| compound | symmetry | functional | ΔH_f [eV atom⁻¹] |
|---|---|---|---|
| C8H7BF3K | Pca21, #29 | r2SCAN+rVV10 | -0.73 |
| Au2InGeTe4 | I-4, #82 | r2SCAN+rVV10 | -0.05 |
| FePdSe4 | C2/m, #12 | r2SCAN+rVV10 | -0.28 |
| Rb3KCd2H8 | P-3m1, #164 | r²SCAN | -0.22 |
| CaBePu2N4 | Cmcm, #63 | r²SCAN | -1.35 |
| Nb5Pd2 | I4/mmm | r²SCAN | -0.19 |
| Fe2H2Br7 | P1, #1 | r2SCAN+U+rVV10 | -0.47 |
| Rb4Hg3F12 | R-3m, #166 | r²SCAN | -2.09 |
| V4Ni2N | Fd-3m, #227 | r²SCAN | -0.62 |
| Ca5PdAu2 | Pbam, #55 | r²SCAN | -0.65 |
| La10Si17 | Imm2, #44 | r²SCAN | -0.75 |
| CeMn2B6 | Immm | r²SCAN | -0.59 |